Simulation summary

formula & space group & theory & result \\
\hline
Ca3Ni2Si4O14 & C2/c & r2SCAN+U & magnetisation 0.089 T \\
Y3AgAl3Si2 & P-62m & DFT (r2SCAN) & electrons per atom (filled shells, Si 3p) 3.0; band centre from the Fermi level (filled shells, Si 3p) -3.08 eV \\
Pd8SiTe2 & C2/m & DFT (r2SCAN) & computed band gap 0.0 eV \\
Ba4PdTeI2 & P2/m & r2SCAN+rVV10 & volume 42 Å³/atom \\
Sr2MgAg3Ge4 & P-4m2 & DFT (r2SCAN) & states at the Fermi level 0.37 per eV per atom \\
NH4Al(BH4)4 & Fddd & r2SCAN+rVV10 shifted to the HSE06 gap & refractive index at 589 nm (along a) 1.59; refractive index at 589 nm (along b) 1.56; refractive index at 589 nm (along c) 1.60 \\
La2NiIrB2N2 & P-4m2 & DFT (r2SCAN) & formation energy -1.2 eV/atom \\
Rb2Cd(SeO3)2 & R-3m & r2SCAN shifted to the HSE06 gap & refractive index at 589 nm (across c) 1.85; refractive index at 589 nm (along c) 1.70 \\